Calculated properties

PdCoP2O7 (space group C2, monoclinic) by r²SCAN+U => D_calc 4.43 g cm⁻³
ordered VW2.5Mo2.5 (space group C2/m, monoclinic) by r2SCAN => DOS at the Fermi level 0.44 per eV per atom
Sr2Zn4Ga3Ge (space group P-4m2) by r2SCAN => mean Bader atomic volume of strontium 19.0 Å3, mean Bader atomic volume of zinc 18.7 Å3, mean Bader atomic volume of gallium 21.9 Å3, mean Bader atomic volume of germanium 23.6 Å3
Rh2TaMg (space group Fm-3m, cubic) by r2SCAN (remark: elastically unstable) => D_calc 11.2 g cm⁻³
RhPd2Pt2 (space group R-3m) by r2SCAN => absolute value of the spin moment μ_S at the Rh site (SOC included) 0.98 μ_B, absolute value of the spin moment μ_S at the Pd site (SOC included) 0.27 μ_B, absolute value of the spin moment μ_S at the Pt site (SOC included) 0.34 μ_B, total m_s (with SOC) 2.13 μB per formula unit
ZnAuNiTi (space group F-43m, cubic) by r2SCAN => wavelength at the reflectance minimum 500 nm, reflectance at the dip minimum 46 %
SnNi2Zr2 (space group P4/mbm, tetragonal), 119Sn Mössbauer spectroscopy by r2SCAN => chemical isomer shift of tin relative to SnO2 or CaSnO3 1.51 mm/s, QS(Sn) -0.86 mm/s, principal component of the electric field gradient at the tin site 10.4 ×10²¹ V/m², tin electric field gradient (EFG) asymmetry parameter 0.00
Co2NiZnN (space group P4/mmm) by r2SCAN => CIELAB lightness 74, CIELAB red-green coordinate a* 2, b* coordinate in CIELAB colour space 10, C*_ab 11
Co2FeV3P6O24 (space group P1, triclinic) by r²SCAN+U => average QTAIM charge of Co 1.52 e, average QTAIM charge of Fe 2.07 e, average QTAIM charge of V 2.24 e, average QTAIM charge of P 3.90 e, average QTAIM charge of O -1.47 e
PdNi3Ag3O8 (space group C2/m, monoclinic) by HSE06 => highest Ni on-site moment magnitude within atom-centered spheres 0.97 μ_B, highest O on-site moment magnitude within atom-centered spheres 0.13 μ_B
SnZr2Sc (space group P4/mmm, tetragonal) by r2SCAN => DOS at the Fermi level 1.16 per eV per atom
YBa2S3 (space group P-3m1, trigonal) by r²SCAN+rVV10 => absorption cross section per unit volume of a small sphere in water from 400 to 700 nm 2.7 μm²/μm³, absorption cross section per unit volume of a small sphere in water from 700 to 1350 nm 33 μm²/μm³